formula & space group & system & theory & remark & result \\
\hline
CsH$_5$P$_2$O$_6$ & No. 15 & p-type carriers & HSE06 + SOC & The holes are so heavy that they may hop rather than move in bands, which the calculation assumes & thermoelectric power (TEP) at 600 K with doping of 1e+18 per cubic centimetre 811 uV/K; thermoelectric power (TEP) at 600 K with doping of 1e+19 per cubic centimetre 613 uV/K; thermoelectric power (TEP) at 600 K with doping of 1e+20 per cubic centimetre 414 uV/K; thermoelectric power (TEP) at 600 K with doping of 1e+21 per cubic centimetre 215 uV/K \\
stannite CZGSe & No. 121 & antimony-on-germanium substitution & HSE & - & zero-phonon line for hole capture in charge state 0 0.55 eV; relaxation energy E$_{rel}$ (hole capture, initial charge 0) 0.23 eV; average vibrational quantum for hole capture by a center of charge 0 22 meV; S (Huang–Rhys, lower bound) for h⁺ capture at q = 0 10.5; crossing-point barrier for nonradiative multiphonon hole capture by the center in charge state 0 0.11 eV; PL band maximum ħω_max for radiative capture of a VBM hole in charge state 0 0.32 eV \\
La$_8$Co$_3$Ir & No. 8 & - & r²SCAN & - & iridium electric field gradient (V$_{zz}$) 9.21 ×10²¹ V/m²; η of the EFG at Ir 0.18; unsigned quadrupole coupling constant (QCC) of Ir 182 MHz; highest NQR transition frequency for Ir 91.4 MHz \\
TiV$_2$Ir & No. 40 & - & r²SCAN & - & iridium electric field gradient (V$_{zz}$) 2.72 ×10²¹ V/m²; η of the EFG at Ir 0.17 \\
SrLaAgTe$_2$S & No. 63 & - & r²SCAN + SOC & - & intrinsic S$_{aa}$(600 K) -3 uV/K \\
CsIrWO$_6$ & No. 74 & Ir-193 Moessbauer spectrometry & r²SCAN & - & Mössbauer quadrupole splitting of iridium -5.11 mm/s; iridium electric field gradient (V$_{zz}$) -32.0 ×10²¹ V/m²; η of the EFG at Ir 0.47 \\
Rb2HgTiS4 & Fddd & - & r²SCAN+rVV10 & - & unsigned quadrupole coupling constant (QCC) of Hg 161 MHz; highest NQR transition frequency for Hg 81.7 MHz \\
ZrVTe$_4$ & No. 10 & - & r²SCAN + SOC & - & magnetic anisotropy constant K 0.069 MJ/m³; magnetic anisotropy energy (MAE) 0.073 meV per magnetic atom \\